Simulation summary

Within GGA-PBE, ordered Hg0.5Cd0.5Se0.5Te0.5 [P4/mmm, #123] (remark: doubtful) is found to have a mean Fermi velocity of 6.856 10⁵ m/s. ordered W0.25Mo0.75N [P-6m2, #187] (+3% biaxial strain in the (0001) plane) was studied in r2SCAN meta-GGA, where its volume equals 10 Å³ per atom.